{"formula": "MoN3W2", "sg": "P-6m2, No. 187", "case": "-2% biaxial strain parallel to (0001)", "xc": "DFT (PBE)", "D(E) averaged from about 0.2 eV below to about 0.2 eV above E_F [states/eV per atom]": 0.499, "strain energy [meV/atom]": 18.00, "average in-plane stress (tensile positive) [GPa]": -14.14}